Calculated properties

1. AuBaAs$_{2}$ [Cmcm]: r2SCAN+rVV10 cell volume per atom 24.7 Å3/atom